First-principles data

Ir (space group Fm-3m, No. 225), cleavage through a sheet of Nb on Ir sites in the (111) plane, 3.91 Nb atoms/nm² (1 per 4 primitive surface cells), charge-neutral supercell, cleaved between atomic layers 2.22 Å apart
functional: r2SCAN+rVV10 on r2SCAN geometries
remark: the same calculation in r2SCAN missed its lab check
relaxed ΔW_sep per Nb atom (bulk-to-surface E_seg, negative if embrittling): 0.18 eV
relaxed (W_sep − W_sep,pure)/W_sep,pure: 1.9 %